1. melt-quenched amorphous InGaZnO4 (quench rate 270 K/ps), In atom (bonded to 6 O at 2.07 to 2.42 Å), defect-free, quenched sample 3: LAK on r2SCAN geometries (remark: such values missed their lab check, which had only other elements; a learned potential made the glass) ¹¹⁵In NMR quadrupolar coupling parameter C_Q 226 MHz